DFT results

## monoclinic Cl4 Fe1 K1 Li1 (#4)
r²SCAN+U+rVV10 results
TN: 36 K
TMF: 70 K
Curie–Weiss temperature: -75 K
energy span of the magnon dispersion: 9.2 meV
max. magnon speed: 4.1 km/s
smallest spin wave velocity: 1.2 km/s

## Li3Cu4F12 (Im-3)
r2SCAN meta-GGA results
average Bader volume of Li: 3.3 Å^3
average Bader volume of Cu: 8.1 Å^3
average Bader volume of F: 13.1 Å^3